Simulation summary

With RPBE on rescaled r²SCAN geometries, we obtain for cleavage along the (310) plane of Al (Fm-3m, #225) (cleaved between atomic layers spaced 0.63 Å apart) (remark: not checked against measurements) a relaxed work of separation (both faces together, in the 1×1 cell) of 1.90 J/m², a rigid work of separation (both faces together, unrelaxed) of 1.945 J/m² and a peak traction (in rigid separation, estimated at r2SCAN's peak opening) of 11.5 GPa.

With PBEsol on rescaled r²SCAN geometries, we obtain for cleavage along the (111) plane of NaCl (Fm-3m, #225) (fracture surfaces ending in Na and Cl layers respectively, originally 1.62 Å apart) (remark: not checked against measurements; may depend on the slab's thickness; may be of another magnetic state) a relaxed work of separation (both faces together, in the 1×1 cell) of 3.17 J/m² and a rigid work of separation (both faces together, unrelaxed) of 3.36 J/m².

With PBEsol on rescaled r²SCAN geometries, we obtain for cleavage along the (100) plane of BaTiO3 (P4mm, #99) (tetragonal perovskite structure, cut between atomic planes 1.99 Å apart, with Ti and O outermost on one side and Ba and O on the other) (remark: not checked against measurements; in r2SCAN the structure is unstable, or nearly so, even before it's strained; may depend on the slab's thickness) a relaxed work of separation (both faces together, in the 1×1 cell) of 2.13 J/m² and a rigid work of separation (both faces together, unrelaxed) of 2.39 J/m².

With RPBE on rescaled r²SCAN geometries, we obtain for brittle cleavage along a (111) sheet of Sn solutes occupying Cu lattice sites in Cu (Fm-3m, #225) (4.52 Sn atoms/nm² (1 per 4 primitive surface cells), charge-neutral supercell, cleaved between atomic layers 2.06 Å apart) (remark: not checked against measurements) a relaxed work of separation (both faces together) of 1.361 J/m².